First-principles data

| compound | symmetry | method | avg. distance from Ru to its 14 NNs [Å] |
|---|---|---|---|
| Ru3CoMo4W2 | Amm2 | r2SCAN | 2.862 |